compound	symmetry	system	method	result
LuB2C	Pbam	nitrogen incorporated on the carbon sublattice (N_C), substitution level 1/8	MS1	density of electronic states g(E) within roughly 0.4 eV on either side of the Fermi level 0.181 states/eV per atom
AgPtF6	R-3	neutral hydrogen interstitial (H_i), 32-atom supercell	hybrid DFT (HSE06)	density of electronic states g(E) within roughly 0.4 eV on either side of the Fermi level 0.435 states/eV per atom
GaCu4Pt	P-3m1	(10-10) facet, 3.6 Å slab	AM05	calculated bandgap 0.0 eV
PtY2	Pnma	(001) facet, 17.4 Å slab	r2SCAN+D3(BJ)-ATM	work function 2.8 eV
Ti4O5	I4/m	tantalum incorporated on the titanium sublattice (Ta_Ti), 6.25% Ta doping	DFT (r2SCAN)	density of electronic states g(E) within roughly 0.4 eV on either side of the Fermi level 0.432 states/eV per atom
V3Ta3O13	Cm	sulfur incorporated on the oxygen sublattice (S_O) (site 12 of 13), substitution level 1/26	DFT (r2SCAN)	substitution energy E_sub 4.7 eV
Pd2YSi	Pnma	(100) facet, 10.9 Å slab	rMS-RPBEl	work function 4.2 eV
SnKBr3	Cmcm	(100) facet, 8.6 Å slab	DFT (r2SCAN)	ionization potential (IP) 5.1 eV
Ti2WB2	P4/mbm	-	r2SCAN+D3(BJ)-ATM	ΔHf -0.7 eV/atom
Sr2PtNi3Ge4	C222	Zn substituting for Ni (4-fold site), 1 in 9	hybrid DFT (HSE06)	density of electronic states g(E) within roughly 0.4 eV on either side of the Fermi level 0.383 states/eV per atom
Co2PtNi3Al6	-	(100) film, about 12 Å thick ({102} on the underlying tetragonal axes), with Cu for the outermost Co	DFT (r2SCAN)	total magnetic moment per atom 0.1 μB/atom
BeZnS2	Cm	-	DFT (r2SCAN)	calculated bandgap 3.3 eV